DFT results

Compound & Space group & Case & Method & Result \\
\hline
HfZr3Al12 & Amm2 & - & r²SCAN & density 4.709 g/cm³; mean distance to the nearest neighbour 2.822 Å; lattice constant a 5.650 Å; lattice constant b 5.651 Å; lattice constant c 17.14 Å; mean distance from Zr to its 12 nearest neighbours 2.898 Å \\
Ge1 Mn1 Pd1 & - & thin (10-10)-oriented layer, ≈10 Å thick, Pd → Pt substitution at the outermost Pd sites & GGA-PBEsol & density of states within about 0.2 eV of the Fermi level 0.496 states/eV per atom; spin polarisation near the Fermi level -31.21 %; largest spin moment on one atom 3.601 μB \\